Computed values

With LAK on r2SCAN geometries, we obtain for an O atom (neighbours Ga at 1.92 Å (which has 4 O), Zn at 1.98 Å (4 O), In at 2.27 Å (4 O), In at 2.33 Å (6 O); 3.16 Å from the defect) at an O vacancy (charge +1; the missing O was bonded to 1 In, 1 Ga and 1 Zn; nearest metals In at 2.3 Å, Zn at 2.3 Å, Ga at 2.6 Å, Zn at 3.2 Å and Zn at 3.4 Å) in low-density a-InGaZnO4 (ρ = 5.53 g/cm³) (remark: a learned potential made the glass; it may ionize in a larger cell) a net s spin on the atom (in its PAW sphere) of 0.008 electrons and a net p spin on the atom (in its PAW sphere) of 0.043 electrons.